First-principles data

Crystal & Space group & System & Theory & Remark & Result \\
\hline
rhombohedral Ba$_2$BiTaO$_6$ & - & silver-on-bismuth substitution (AgBi), substitution level 1/4 & TASK & doubtful: the moment doesn't fit the electron count, so bands are partly filled on this k-mesh & net spin moment of the cell 1.408 μB; largest spin moment on one atom 0.463 μB \\
Mg3CdZn2Se6 & Cm & neutral Mg vacancy (site 2 of 3), 36-atom cell & HSE06 hybrid DFT & doubtful & net spin moment of the cell 2 μB \\
BaAlGeF & P4/nmm & neutral copper interstitial defect (Cu$_{i}$), 32-site supercell & HSE06 hybrid DFT & doubtful & net spin moment of the cell 0.500 μB; largest spin moment on one atom 0.032 μB \\
Mg$_3$Zn$_3$S$_2$Te$_4$ & P1 & bismuth-on-magnesium substitution (BiMg) (next to 2 S and 2 Te), substitution level 1/9 & DFT (PBEsol) & - & net spin moment of the cell 0.941 μB; largest spin moment on one atom 0.238 μB \\
ordered In$_{0.75}$Al$_{0.25}$P$_{0.75}$As$_{0.25}$ & Pmm2 & neutral missing arsenic atom (VAs), 32-site supercell & rev-vdW-DF2 & doubtful: the moment doesn't fit the electron count, so bands are partly filled on this k-mesh & net spin moment of the cell 0.719 μB; largest spin moment on one atom 0.055 μB \\
ilmenite MgTiO$_3$ & - & rhodium-on-titanium substitution (RhTi), substitution level 1/8 & r2SCAN meta-GGA & - & net spin moment of the cell 1 μB; largest spin moment on one atom 0.561 μB \\
CdZn5O6 & C222 & N substituting for O (next to 1 Cd and 3 Zn), 1 in 12 & DFT (PBEsol) & - & net spin moment of the cell 0.978 μB \\
huntite-type YbAl$_3$B$_4$O$_{12}$ & - & neutral missing aluminum atom (VAl), 40-site supercell & r2SCAN meta-GGA & 4f levels left out; 4f moments left out & net spin moment of the cell 3 μB; largest spin moment on one atom 0.413 μB \\
half-Heusler NbIrGe & F$\bar{4}$3m & neutral germanium antisite on the niobium site (GeNb), 24-site supercell & OFR2 & doubtful: the moment doesn't fit the electron count, so bands are partly filled on this k-mesh & net spin moment of the cell 0.855 μB; largest spin moment on one atom 0.052 μB \\
C15 TiCo$_2$ & - & gold-on-cobalt substitution (AuCo), substitution level 1/16 & HSE06 hybrid DFT & doubtful & net spin moment of the cell 14.32 μB \\
rubidium magnesium manganese fluoride Rb$_2$MgMnF$_6$ & P4/mmm & neutral missing rubidium atom (VRb), 30-site supercell & DFT (PBEsol) & not the ground state & net spin moment of the cell 14 μB; largest spin moment on one atom 4.122 μB \\
ordered Ta$_{0.5}$Nb$_{0.5}$VO$_5$ & P1 & neutral missing oxygen atom (Va$_{O}$) (site 8 of 10), 28-site supercell & r2SCAN meta-GGA & - & net spin moment of the cell 2 μB; largest spin moment on one atom 0.800 μB \\